bare Mo(110), surface Mo atom (bonded to 10 Mo, and to C and Si of the adsorbate; 0.2 Å above the adsorbate-free surface's top heavy atom) beside reacted SiMe2(NMe2)2 (split into C5H15N2Si (on Mo) and CH3 (on Mo)), coverage 0.89 per nm² by RPBE ΔSCF on r2SCAN+rVV10 geometries (remark: its lab check passed, but had no case like this; other products may be lower) => binding energy E_b of the molybdenum 3d5/2 level with respect to the Fermi energy after calibration to one experimental line 227.76 eV, ΔE_B(Mo 3d5/2) relative to the substrate line -0.13 eV